Calculated properties

When the V_Si-Cl_C associate in 4H-SiC (4H phase, S = 1/2 center at the C h site and Si k site, net charge 0 e, local symmetry close to C1) is calculated with DD-PBE0 on HSE06 geometries, the total spin-up minus spin-down population of the C atoms is 0.94 electrons, the total spin-up minus spin-down population of the Cl atoms is 0.01 electrons and the total spin-up minus spin-down population of the Si atoms is 0.05 electrons.